DFT results

When a 2D form of Sb₂SeTe₂ [C2/m] (1L nanosheet) is calculated with rev-vdW-DF2, the EA is 4.64 eV.

We ran HSE06 on the (11-20) surface of B2NP [R3m] (5.8 Å film) and found that its EA is 4.00 eV.

We ran SG4 on a Sr₂SnS₃(001) slab [C2/c] (7.9 Å thick film) and found that its EA is 1.47 eV.

When a KSnH(100) slab [Ama2] (7.0 Å thick film) is calculated with HSE06, the EA is 1.41 eV.

When a sheet of In2Te5 [C2/m] (2 layers) is calculated with rVV10, the EA is 4.31 eV.

We ran r2SCAN on the (110) surface of ZrTiO4 [I41md] (4.7 Å film) and found that its EA is 3.78 eV.

We ran r2SCAN on a Ba₂PdSe(11-20) slab [R-3m] (6.8 Å thick film) and found that its EA is 2.51 eV.

We ran mBEEF on substitutional S on the Se site (S_Se) (3-fold site) in a sheet of SbSe₂ (1/48 substitution) and found that its EA is 4.07 eV.

We ran rVV10 on a 2D form of ScInTe₃ [Cmc2₁] (2 layers thick) and found that its EA is 4.85 eV.

When a CdHg₃Se₂Te₂(11-20) slab [R3m] (8.9 Å thick film) is calculated with PBEsol, the EA is 4.41 eV.

We ran BEEF-vdW on an In₂NAs(110) slab [Pmc2₁] (10.1 Å thick film) and found that its EA is 4.72 eV.

We ran LDA on a (10-10) film of GaF3 (about 7 Å thick, with H for the outermost F) and found that its EA is 3.76 eV.

We ran PBEsol on an In₃Ga₂P₄Sb(010) slab [Cm] (8.2 Å thick film) and found that its EA is 4.03 eV.

When a (100)-oriented film of ordered Hg₀.₅Zn₀.₅S (≈10-Å-thick layer with the outermost S substituted by Te, indices in the ordered crystal's lattice basis) is calculated with LDA, the EA is 4.39 eV.

We ran r2SCAN+D3(BJ) on a 2D form of SrMgBiI [R-3m] (2 layers thick) and found that its EA is 3.45 eV.

When a MgCdHgS₃(010) slab [Imm2] (6.2 Å thick film) is calculated with r2SCAN, the EA is 4.03 eV.

When a CaZnO₂(10-10) slab [P3₁21] (6.3 Å thick film) is calculated with PBEsol+D3(BJ), the EA is 2.05 eV.

When a Be₂HgZn₃S₆(100) slab [C2] (11.1 Å thick film) is calculated with HSE06, the EA is 3.37 eV.

When substitutional Zn on the Cd site (Zn_Cd) in a sheet of CdBr₂ (1/12 substitution) is calculated with r2SCAN+rVV10, the EA is 3.57 eV.

When the (100) surface of RbTl2F7 [Cmmm] (13.8 Å film) is calculated with r2SCAN, the EA is 6.36 eV.

When the (100) surface of Cs2SnBr4I2 [I4/mmm] (7.9 Å film) is calculated with GAM, the EA is 4.75 eV.

When an ordered CdSe₀.₅Te₀.₅(110) slab [I-42d] (6.7 Å thick film) is calculated with BLYP, the EA is 3.89 eV.

We ran r2SCAN on an ordered LaP₀.₂Sb₀.₈(100) slab [I4/mmm] (9.0 Å thick film) and found that its EA is 3.43 eV.

When a Rb₂NaIrBr₆(10-10) slab [P-3m1] (12.7 Å thick film) is calculated with r2SCAN, the EA is 3.00 eV.

When the (010) surface of Mg2Si [Pnma] (4.2 Å film) is calculated with PBEsol, the EA is 3.44 eV.

When a 2D form of CdI2-type SiS₂ (2 layers thick) is calculated with r2SCAN+D3(BJ), the EA is 4.98 eV.

When a 2D form of AcPtI is calculated with HSE06, the EA is 4.00 eV.

We ran r2SCAN+rVV10 on a Fe₂HfF₈(110) slab [I-42m] (3.5 Å thick film) (remark: doubtful: the cell isn't fully relaxed) and found that its EA is 5.65 eV.

When the (010) surface of BaCaCdAsBi [Cmc21] (9.3 Å film) is calculated with r2SCAN, the EA is 2.04 eV.

We ran LDA on a Ba₂MgBi₂(110) slab [Cmc2₁] (9.6 Å thick film) and found that its EA is 1.86 eV.

When a SrLaAgSe₃(100) slab [P2₁/m] (22.9 Å thick film) is calculated with vdW-DF3-opt2, the EA is 4.25 eV.

When a Mg₂Zn₃S₄Se(100) slab [Imm2] (7.8 Å thick film) is calculated with HISS, the EA is 3.04 eV.